{"formula": "V_O defect in the interface region of a-SiO₂ on a-InGaZnO₄", "case": "3.3 Å into the amorphous InGaZnO4 from interface 1, at a site bonded to 1 Ga + 1 In + 2 Zn", "xc": "HSE06", "remark": "one site in one model; one charge is only metastable; the glass itself may hold the carrier; includes a wider rearrangement of the stack; this method missed its lab check", "transition level above valence band of amorphous InGaZnO4 (+1/0) [eV]": 2.67, "transition level below conduction band of amorphous InGaZnO4 (+1/0) [eV]": -0.04, "transition level above valence band of amorphous SiO2 (+1/0) [eV]": 3.03, "transition level below conduction band of amorphous SiO2 (+1/0) [eV]": 4.44}